Simulation summary

CaBi₂F₈ (C2/m)
functional: r2SCAN
mean Bader basin volume (Ca): 12.6 Å³
mean Bader basin volume (Bi): 15.9 Å³
mean Bader basin volume (F): 13.4 Å³

C26H16F8P2 (P-1)
functional: r²SCAN+rVV10
electron density of states mass: 7.1 m_e
effective density of conduction states at 300 K: 4.8e+20 per cm³
distance to the next conduction band: 0.01 eV
hole mass: 4.0 m_e
hole density of states mass: 6.7 m_e
effective density of valence states at 300 K: 4.4e+20 per cm³